DFT results

When an O atom (neighbours Ga at 1.87 Å (which has 4 O), Ga at 1.88 Å (4 O), In at 2.20 Å (6 O)) in amorphous InGaZnO4 cooled from the melt at 270 K/ps (pristine, quenched model 2) is calculated with LAK ΔSCF on r²SCAN geometries (remark: not checked against measurements; a learned potential made the glass), the core-level O 1s binding-energy shift (relative to its element's mean in the defect-free film) is 0.21 eV.